Ag$_{2}$BGaSe$_{4}$ (I-4), V$_{\mathrm{Se}}$
functional: r2SCAN with HSE06 band edges
number of unpaired electrons (q = +2): 0.00
number of unpaired electrons (q = 0): 0.00
number of unpaired electrons (q = -1): 1
number of unpaired electrons (q = -2): 0.00